Simulation summary

| Crystal | Symmetry | Method | Result | measured |
|---|---|---|---|---|
| zinc-blende AlSb | - | r2SCANh | calculated E_g (direct) 2.52 eV; theoretical density 4.22 g/cm^3; energy relative to the most stable decomposition products -307 meV atom⁻¹ | smallest direct gap = 2.39 eV (zincblende, at zone centre, extrapolated to 0 K), density = 4.26 g/cm³ (300 K) |
| Sn₂GeO₆(110) surface | P4₂/mnm | r2SCAN meta-GGA | ionization energy 7.8 eV | - |
| RhPd₆Ag₇Zn₆ | Cm | r2SCAN meta-GGA | calculated bandgap 0.0 eV | - |
| Rb₂O₂ | Immm | HSE06 hybrid DFT | calculated bandgap 3.3 eV | - |
| Zr₅Sb₄ | P6₃/mcm | r2SCAN meta-GGA | bulk modulus K 113 GPa | - |
| YNi | Cmcm | r2SCAN meta-GGA | total magnetic moment per atom 0.0 μB/atom | - |
| YSeF(021) surface | Cmcm | r2SCAN meta-GGA | surface energy σ 0.5 J m⁻² | - |
| Y₃GaN₂ | P6₃/mmc | r2SCAN meta-GGA | total magnetic moment per atom 0.0 μB/atom | - |
| ZnV₃O₆ | R3 | r2SCAN meta-GGA | total magnetic moment per atom 0.5 μB/atom | - |
| AlCrO3 | R32 | r2SCAN meta-GGA | total magnetic moment per atom 0.0 μB/atom | - |
| K2ZrGe2O7 | C2/c | r2SCAN+rVV10 | modulus of rigidity (G) 44 GPa; modulus of elasticity in tension 109 GPa | - |
| ZnO | F-43m | r2SCAN meta-GGA | theoretical density 5.70 g/cm^3; energy relative to the most stable decomposition products 9 meV atom⁻¹; crystal binding energy relative to isolated atoms 3.76 eV/atom | ZnO (P63mc): density = 5.6 g/cm³ (pigment), cohesive energy = 3.7735 eV per atom (atomisation enthalpy at 298 K) |